Simulation summary

| compound | space group | system | method | result |
|---|---|---|---|---|
| CuNiInSb | Pm, No. 6 | 1:1 superlattice | SevenNet-0 (machine-learned potential) | Hill shear modulus 11.55 GPa; Young's modulus E in the Hill approximation 33.23 GPa; maximum zone-centre phonon frequency ω_max of the modelled cell 204.3 cm^-1 |
| SnPbSi2Ge4 | P3m1 | 1 + 1 superlattice | GFN1-xTB (tight binding) | Hill shear modulus 15.25 GPa; Young's modulus E in the Hill approximation 42.18 GPa; elastic tensor component C11 74.26 GPa; elastic tensor component C12 54.84 GPa; elastic tensor component C13 44.01 GPa; elastic tensor component C33 107.0 GPa |
| CdZn₃Se₂Te₂ | P3m1, No. 156 | - | PET-OMat-S+D3(BJ) (machine-learned potential) | Hill shear modulus 17.81 GPa; Young's modulus E in the Hill approximation 47.78 GPa; elastic tensor component C11 72.96 GPa; elastic tensor component C12 38.97 GPa; elastic tensor component C13 32.57 GPa; elastic tensor component C33 99.36 GPa |
| Ta4MoWCo2 | P4/nmm | 2 + 2 superlattice | EAM (force field) | Hill shear modulus 51.74 GPa; Young's modulus E in the Hill approximation 140.8 GPa |
| Sc2TaNbRu2Fe2 | Pma2 | 2 + 2 superlattice | SevenNet-l3i5 (machine-learned potential) | Hill shear modulus 42.30 GPa; Young's modulus E in the Hill approximation 115.6 GPa |
| MgZnPI | Pm | 1 + 1 superlattice | SevenNet-l3i5 (machine-learned potential) | Hill shear modulus 12.38 GPa; Young's modulus E in the Hill approximation 32.52 GPa |
| KGeSb | P6₃mc, No. 186 | - | PET-OMAD-S (machine-learned potential) | Hill shear modulus 15.53 GPa; Young's modulus E in the Hill approximation 39.07 GPa; elastic tensor component C11 48.12 GPa; elastic tensor component C12 15.55 GPa; elastic tensor component C13 17.68 GPa; elastic tensor component C33 44.16 GPa |
| Rb₂Li₂SeS | P2₁/m, No. 11 | 2:2 superlattice | PET-OMat-S (machine-learned potential) | Hill shear modulus 14.54 GPa; Young's modulus E in the Hill approximation 35.70 GPa; ν_VRH 0.228; polycrystalline longitudinal elastic wave velocity vl 3.597 km/s; vt (polycrystal) 2.136 km/s; elastic-constant Debye temperature TD 238.7 K |
| Fe2Pt3PdNi2 | Pmm2 | - | EAM (force field) | Hill shear modulus 55.41 GPa; Young's modulus E in the Hill approximation 152.4 GPa |
| CoNiGe₄ | R-3m, No. 166 | - | MACE-MPA-0 (machine-learned potential) | Hill shear modulus 40.85 GPa; Young's modulus E in the Hill approximation 110.4 GPa; elastic tensor component C11 175.2 GPa; elastic tensor component C12 96.80 GPa; elastic tensor component C13 98.17 GPa; elastic tensor component C33 179.4 GPa |
| HgZnSeS | R3m, No. 160 | 1:1 superlattice | MACE-MPA-0 (machine-learned potential) | Hill shear modulus 17.54 GPa; Young's modulus E in the Hill approximation 47.00 GPa; elastic tensor component C11 73.51 GPa; elastic tensor component C12 32.16 GPa; elastic tensor component C13 34.32 GPa; elastic tensor component C33 95.11 GPa |
| TaWMo2As2P2 | Pmm2 | 2 + 2 superlattice | SevenNet-l3i5 (machine-learned potential) | Hill shear modulus 70.31 GPa; Young's modulus E in the Hill approximation 185.1 GPa; ν_VRH 0.316; polycrystalline longitudinal elastic wave velocity vl 5.099 km/s; vt (polycrystal) 2.643 km/s; elastic-constant Debye temperature TD 350.6 K |